Computed values

Calculations on Al(CH3CH(CH2)CH3)2 adsorbed on Al/Ir-terminated IrAl(110) with r²SCAN+rVV10//rev-vdW-DF2 (remark: the same calculation in rev-vdW-DF2 missed its lab check) yield a formation energy (reference species: Al(s), CH4(g), H2(g)) of 3.25 eV.
Calculations on a 2-atom Cu cluster on Si(100)-(2×1), with one F on each dimer atom (lowest form found, including any reaction with the surface) with r²SCAN+rVV10 (remark: an atom lies within the surface; it reacts with the surface, and a lower structure may well be missing) yield a r_min(Cu-Cu) within the cluster of 2.35 Å, a nearest-neighbor distance to a surface Si atom of 2.24 Å, a cluster net charge from Bader analysis of 0.04 e, a ms of the cluster (Hirshfeld, net) of 0.0 μ_B and an energy to detach the cluster from the support with its shape held frozen (positive if bound) of 3.31 eV.
Calculations on the initial uptake of bis(ethylbenzene)molybdenum with no inhibitor on bare Mo(110) surface against a hydroxylated ZrO2(-111) surface of the monoclinic phase, with 4.5 bridging OH per nm² (at 10 Pa precursor) with transition-state theory on optB88-vdW//r²SCAN+rVV10 (no better than guessing on published processes) (remark: r2SCAN+rVV10 missed its lab check on sticking probabilities; first steps on ideal surfaces, not a film's selectivity; the limits are for a further step that takes 1 s or no time; this approach missed its lab check on selectivity; uptake on Mo(110) may be too high; uptake on ZrO2 is rough) yield a lower estimate of log10 of the relative uptake rate, Mo(110) vs. ZrO2, at T = 150 °C of 5.6, a lower estimate of log10 of the relative uptake rate, Mo(110) vs. ZrO2, at T = 250 °C of 5.6, a lower estimate of log10 of the relative uptake rate, Mo(110) vs. ZrO2, at T = 350 °C of 5.6, a log10(uptake rate on Mo(110) / uptake rate on ZrO2) at 150 °C, upper limit of 9.4, a log10(uptake rate on Mo(110) / uptake rate on ZrO2) at 250 °C, upper limit of 9.8 and a log10(uptake rate on Mo(110) / uptake rate on ZrO2) at 350 °C, upper limit of 9.0.
With HSE06 on r²SCAN geometries, we obtain for Ge-substituted 3C-SiC (F-43m) at a doping level of 1.8×10²¹ atoms/cm³ (3.7% of C lattice positions) (neutral dopants on a regular lattice, r2SCAN cell of the dopant-free crystal, SOC off) (remark: not checked against measurements) a conduction band velocity normalized to the undoped band's at the level one electron per dopant would reach (corrected for the dopant array's band folding) of 1, a spectral weight of the unfolded conduction band at the level corresponding to one electron per dopant of 94 %, a relative Ge weight in conduction-band states at the one-electron-per-dopant filling level of 3.4 % and a percentage contribution of the replaced atom to the undoped conduction band, at the level it would fill to if each dopant gave one electron of 1.2 %.